{"compound": "Bi2O2Te", "system": "(101) film, about 8 Å thick (on the ordered crystal's own axes), with La for the outermost Bi", "method": "r2SCAN+D3(BJ)", "ionization potential (IP) [eV]": 2.40}
{"compound": "LaYAl2O6", "space_group": "R32", "system": "neutral missing yttrium atom, 40-atom cell, from the pure elements", "method": "PBEsol", "formation energy E_f [eV]": 12.14}
{"compound": "LaAl2Ge2", "space_group": "P-3m1", "system": "neutral missing lanthanum atom, under -1.5% of biaxial strain in the (0001) plane, 45-atom cell", "method": "r2SCAN", "near-Fermi-level density of states (DOS, window half-width ≈ 0.4 eV) [states/eV per atom]": 0.292}
{"compound": "ordered Zr0.5Ti0.5Ge0.5Si1.5", "space_group": "C2", "system": "(100) facet, 6.6 Å film", "method": "PBE", "average nearest-neighbour interatomic distance [angstrom]": 2.560, "film thickness (nucleus to nucleus) [angstrom]": 4.723, "shortest nearest-neighbor distance [angstrom]": 2.464}